MACE-MPA-0+D3(BJ) (machine-learned potential) run on Cd₂Hg₄Se₅S [P1] finished: volume = 28.8 Å^3/atom
PBEsol run on Co₆Ni₃Cu(110) slab [Amm2], 7.6 Å film finished: electronic density of states near the Fermi level (within about 0.2 eV) = 1.139 states/eV per atom, spin polarization near EF = -66.87 %, maximum site-projected spin moment = 1.908 μ_B
HISS run on HP2-SiS2 [P21/c], Te substituting for Si (site 2 of 3), 1 in 12 finished: calculated widest DOS gap near the Fermi level EF = 2.465 eV, calculated HOMO-LUMO gap = 2.465 eV
GAM run on K2TiRuO6 [Fm-3m], neutral B interstitial, 40-atom cell, from the pure elements (remark: doubtful: it includes the strain energy of another functional's geometry) finished: E_form = -2.47 eV
PBEsol run on Ga₃Al₃P₅Sb [P3m1], zinc atom occupying an aluminum lattice site (site 1 of 3), 1 in 9 finished: energy of substitution = 0.21 eV
LDA run on PtTeSe₃S [P1] (remark: doubtful: it includes the strain energy of another functional's geometry) finished: formation energy referenced to the C2/m phases of PtTeSe₄ and PtTeS₄ = 1.307 meV atom⁻¹
r2SCAN run on LiNiH3 [Pm-3m], F substituting for H, 1 in 24 finished: electronic density of states near the Fermi level (within about 0.4 eV) = 0.155 states/eV per atom
PBEsol run on KRb2Sn2Cl8 [P-1] finished: formation energy per atom = -1.44 eV atom⁻¹
r2SCAN run on Pb2SeTe [R3m], (11-20) surface, 6.5 Å film finished: CBM depth below vacuum = 3.56 eV
PBEsol run on V3Ga2, (100) film, about 10 Å thick finished: electron work function = 4.44 eV
HSE06 run on Sr₂Ga₃ [C2/c], germanium atom occupying a gallium lattice site (site 3 of 3), 1 in 18 finished: electronic density of states near the Fermi level (within about 0.4 eV) = 0.422 states/eV per atom
r2SCAN run on ScAgGa [P-62m] finished: formation energy per atom = -0.43 eV atom⁻¹